DFT (r2SCAN) run on PbSiGe₆ (#82), (001) plane strained biaxially by +3%, remaining dimensions unchanged (remark: without LO-TO splitting) finished: top zone-centre optical mode = 334 1/cm
PET-OMat-S (machine-learned potential) run on HfVSi₂O₇ (#5) (remark: without LO-TO splitting) finished: top zone-centre optical mode = 1146 1/cm
DFT (PBEsol) run on yttrium gallium nitride Y₄GaN₅ (#71) (remark: without LO-TO splitting) finished: top zone-centre optical mode = 604 1/cm
hybrid DFT (HSE06) run on Zr₃SiS (#63) (remark: without LO-TO splitting) finished: top zone-centre optical mode = 481 1/cm
hybrid DFT (HSE06) run on ordered BeS₀.₂Te₀.₈ (#160) (remark: without LO-TO splitting) finished: top zone-centre optical mode = 599 1/cm
EAM (force field) run on Ti3W5 (Cmmm) (remark: without LO-TO splitting) finished: top zone-centre optical mode = 292 1/cm
hybrid DFT (HSE06) run on scandium gallium oxide ScGaO₃ (#167) (remark: without LO-TO splitting) finished: top zone-centre optical mode = 718 1/cm
SevenNet-l3i5 (machine-learned potential) run on Mg₂Zn₂S₃Te (#160) (remark: without LO-TO splitting) finished: top zone-centre optical mode = 353 1/cm
DFT (PBEsol) run on Hf2GaSb3 (P-4m2), at 4.5 GPa (remark: without LO-TO splitting) finished: top zone-centre optical mode = 218 1/cm
DFT (PBEsol) run on K2InBiCl6 (R3) (remark: without LO-TO splitting) finished: top zone-centre optical mode = 237 1/cm
PET-MAD-S 1.6 (machine-learned potential) run on TiMoRuPt intermetallic (#47) (remark: without LO-TO splitting) finished: top zone-centre optical mode = 259 1/cm
DFT (PBEsol) run on ordered PbSe₀.₈Te₀.₂ (#12), uniaxial strain ε = +0.75% along [001] (remark: without LO-TO splitting) finished: top zone-centre optical mode = 134 1/cm
PET-MAD-S 1.6 (machine-learned potential) run on francium lead fluoride FrPb₂F₅ (#139) (remark: without LO-TO splitting) finished: top zone-centre optical mode = 260 1/cm
PET-OMat-S (machine-learned potential) run on Pt₂IrZn intermetallic (#65) (remark: without LO-TO splitting) finished: top zone-centre optical mode = 194 1/cm
DFT (r2SCAN) run on lead silicide Pb₃Si₅ (#121) (remark: without LO-TO splitting) finished: top zone-centre optical mode = 440 1/cm
DFT (r2SCAN) run on B2 RhAl (#221), (110)-plane biaxial strain: -3% (remark: without LO-TO splitting) finished: top zone-centre optical mode = 354 1/cm